Calculations on the Pt<sub>Ga</sub> defect in zinc-blende GaAs (space group #216) (charge -2, spin 1/2, about Cs symmetry, nucleus: As with 4 Ga at 2.45 to 2.47 Å, 6.1 Å from the atom with the most spin, mean of 2 alike) with HSE yield a ⁷⁵As nuclear quadrupole coupling constant of -13.9 MHz, an asymmetry parameter of the electric-field-gradient (EFG) tensor of 0.48, a net spin within the atom's Voronoi cell of 0.022 electrons, a local s-channel spin population (PAW-sphere projection) of 0.002 electrons and a spin-up minus spin-down p occupation in the atom's PAW sphere of 0.011 electrons.